chlorinated monoclinic HfO2(-111) surface with 2.3 terminal and 6.9 bridging Cl atoms per nm², reaction Cl* + aniline → NHPh* + HCl, supercell area of 1.31 nm² | ωB97M-V//r2SCAN+rVV10 (remark: not checked against measurements; includes the strain of a crowded layer) | energy of the adsorbed products relative to the separated reactants 0.55 eV | overall reaction energy, separated reactants to separated products 0.79 eV | E_des of the gaseous product 0.24 eV